DFT results

Calculations on PtMn5As2 (P4mm) with r2SCAN+rVV10 yield a magnetic moment of 0.41 μB per atom.